According to r2SCAN, cubic rubidium fluorosilicate (space group Fm-3m) (-0.5% uniaxial strain along [001]) (remark: doubtful) has a hole conductivity effective mass (directional harmonic mean) of 9.037 m_e.